Simulation summary

At the PBEsol level, the band of the symmetric Si-C stretch of CH3 bonded to Si (mixed with the symmetric Si-O stretch of O bonded to two Si; one mode per cell) at the reacting site before the step O-SiMe3* + Sn(NMe2)4 → O-Sn(NMe2)3* + SiMe3(NMe2) (earlier: SiMe3(NMe2) binds at O-H and loses NMe2 as HNMe2) on α-cristobalite SiO<sub>2</sub>(101) with a single-silanol density of 4.9 nm⁻² (lateral cell size 1.6 nm²) (remark: not checked against measurements; less sure, as it couples to atoms that were held; rough, from few k-points) shows an absolute IR intensity A per cell (E ∥ surface, both directions summed) of 2.2 km/mol.
At the PBEsol level, the band of the bend of IrH bonded to 9 Ir (the higher in wavenumber of 2 such; one mode per cell) at the reacting site after the step Pt(MeCp)Me3 → C9H15Pt* + H* (Pt(MeCp)Me3 dissociates at a C-H bond of the ring's methyl) on p(2×2)-O on Ir(111) at a quarter monolayer in fcc hollows (lateral cell size 1.0 nm²) (remark: not checked against measurements; the product may have lower forms) shows an absolute IR intensity A per cell (E-field perpendicular to the surface) of 0.1 km/mol.
According to PBEsol, the band of the bend of OH bonded to two Hf (the 3rd highest in wavenumber of 3 such; 2 modes per cell) at the reacting site after the step N-H* + HfCl4 → N-HfCl3* + HCl on aminated monoclinic HfO2(001), with 3.8 bridging NH2 and 3.8 bridging OH per nm² (1.1 nm² cell) (remark: not checked against measurements; the product may have lower forms; rough, from few k-points) has an absolute IR intensity A per cell (E ∥ surface, both directions summed) of 260 km/mol.
At the PBEsol level, the band of the antisymmetric C-H stretch of CH3 bonded to C (2 modes per cell) at the reacting site after the step N-H* + Ru(EtCp)(dmpd) → N-Ru(EtCp)* + Hdmpd (dmpd = 2,4-dimethylpentadienyl) on (0001) face of beta-Si<sub>3</sub>N<sub>4</sub> carrying 6.0 NH<sub>2</sub> sites and 6.0 NH sites per nm² (lateral cell size 1.5 nm²) (remark: not checked against measurements; the product may have lower forms; rough, from few k-points) shows an absolute IR intensity A per cell (E ∥ surface, both directions summed) of 39 km/mol.
At the r2SCAN+rVV10 level, the band of the C-H stretch of CH bonded to two C and N (2 modes per cell) at the reacting site after the step SiH3(NiPr2) → SiH3* + NiPr2* on pristine Ru(0001) (lateral cell size 1.0 nm²) (remark: not checked against measurements; the product may have lower forms) shows an absolute IR intensity A per cell (E-field perpendicular to the surface) of 40 km/mol.
According to PBEsol, the band of the bend of SiH bonded to two Ge and Si (one mode per cell) at the reacting site after the step SiH2* → SiH* + H* (bridging neighbouring atoms of two dimers in one row (Ge and Ge)) on 1 ML Ge/Si(001)-2×1, otherwise clean (lateral cell size 2.4 nm²) (remark: not checked against measurements; the product may have lower forms) has an absolute IR intensity A per cell (E-field perpendicular to the surface) of 0.0 km/mol.
According to PBEsol, the band of the twist of SiH2 bonded to N and O (mixed with the C-C stretch of CH3 bonded to C; one mode per cell) at the reacting site before the step O-H* + O-SiH2(NHtBu)* → (O)2SiH2* + tBuNH2 (earlier: SiH2(NHtBu)2 binds at O-H and loses NHtBu as tBuNH2) on amorphous InGaZnO4 with 6.9 OH per nm² (1.2 nm² cell) (remark: not checked against measurements; one small patch, and a learned potential made the glass) has an absolute IR intensity A per cell (E-field perpendicular to the surface) of 0.0 km/mol.
At the PBEsol level, the band of the rock of CH3 bonded to N (the 3rd highest in wavenumber of 4 such; one mode per cell) at the reacting site after the step SiMe3(NMe2) → SiMe3* + NMe2* on bare Cu(100) (1.0 nm² cell) (remark: not checked against measurements; the product may have lower forms) shows an absolute IR intensity A per cell (E-field perpendicular to the surface) of 0.0 km/mol.
At the r2SCAN+rVV10 level, the band of the O-H stretch of hydrogen-bonded OH bonded to Si (the 3rd highest in wavenumber of 3 such; one mode per cell) at the reacting site after the step O-H* + HfCl4 → O-HfCl3* + HCl on 4H-SiC(0001) surface with each topmost Si atom terminated by one OH group (lateral cell size 1.0 nm²) (remark: not checked against measurements; an idealized termination; the product may have lower forms) shows an absolute IR intensity A per cell (E-field perpendicular to the surface) of 220 km/mol.
At the r2SCAN+rVV10 level, the band of the bend of GeH bonded to three Ge (2 modes per cell) beside the reacting site before the step GeH4(g) → GeH3* + H* (at two bonded surface atoms (bare Ge and bare Ge)) on otherwise H-covered Ge(110) (1.4 nm² cell) (remark: not checked against measurements) shows an absolute IR intensity A per cell (E-field perpendicular to the surface) of 1.5 km/mol.
According to PBEsol, the band of the antisymmetric Hf-Cl stretch of Cl bonded to Hf (mixed with the antisymmetric In-O stretch of O bonded to Hf and three In; the higher in wavenumber of 2 such; one mode per cell) at the reacting site after the step O-H* + HfCl4 → O-HfCl3* + HCl on hydroxylated bixbyite In2O3(111), with 3.4 bridging OH per nm² (1.8 nm² cell) (remark: not checked against measurements; the product may have lower forms; less sure, as it couples to atoms that were held) has an absolute IR intensity A per cell (E-field perpendicular to the surface) of 2.1 km/mol.
At the PBEsol level, the band of the antisymmetric Mo-O stretch of O bonded to Mo (one mode per cell) at the reacting site after the step O-H* + MoO2Cl2 → O-MoO2Cl* + HCl on Si0.5Ge0.5(100), with OH on each dimer's Si and H on its Ge, on alternate sides of the row (1.2 nm² cell) (remark: not checked against measurements; one random arrangement of the alloy; the product may have lower forms) shows an absolute IR intensity A per cell (E-field perpendicular to the surface) of 0.7 km/mol.
According to rev-vdW-DF2, the band of the W-O stretch of O bonded to C and W (mixed with the symmetric W-C stretch of C bonded to Mo, O and three W; 2 modes per cell) at the reacting site after the step Mo(CO)6 → Mo(CO)5* + CO* on bare W(110) (1.1 nm² cell) (remark: not checked against measurements; the product may have lower forms) has an absolute IR intensity A per cell (E-field perpendicular to the surface) of 0.2 km/mol.
At the r2SCAN+rVV10 level, the band of the bend of OH bonded to two Al and Ti (mixed with the bend of OH bonded to two Al; the 4th highest in wavenumber of 4 such; one mode per cell) at the reacting site after the step O-SiMe3* + TiCl4 → O-TiCl3* + SiMe3Cl (earlier: SiMe3(NMe2) binds at O-H and loses NMe2 as HNMe2) on hydroxylated α-Al2O3(0001), with 15.3 bridging OH per nm² (1.4 nm² cell) (remark: not checked against measurements; the product may have lower forms) shows an absolute IR intensity A per cell (E-field perpendicular to the surface) of 0.2 km/mol.
At the rev-vdW-DF2 level, the band of the in-plane vibration of H bonded to three Co (the 2nd highest in wavenumber of 4 such; 19 modes per cell) on Co(0001), with a full layer of H in fcc hollows (lateral cell size 0.8 nm²) (remark: not checked against measurements) shows an absolute IR intensity A per cell (E-field perpendicular to the surface) of 0.0 km/mol.
At the r2SCAN+rVV10 level, the band of the antisymmetric deformation of CH3 bonded to Al (2 modes per cell) at the reacting site after the step AlMe2(OiPr) → AlMe(OiPr)* + Me* on pristine Mo(110) (lateral cell size 1.1 nm²) (remark: not checked against measurements; the product may have lower forms) shows an absolute IR intensity A per cell (E-field perpendicular to the surface) of 0.3 km/mol.
According to r2SCAN+rVV10, the band of the Zr-O stretch of O bonded to Mo and Zr (mixed with the Mo-O stretch of O bonded to Mo and three Zr; Mo-Cl stretch of Cl bonded to Mo; one mode per cell) at the reacting site after the step MoO2Cl2 → MoO2Cl* + Cl* on clean monoclinic ZrO<sub>2</sub>(-111) surface (lateral cell size 1.3 nm²) (remark: not checked against measurements; the product may have lower forms) has an absolute IR intensity A per cell (E-field perpendicular to the surface) of 29 km/mol.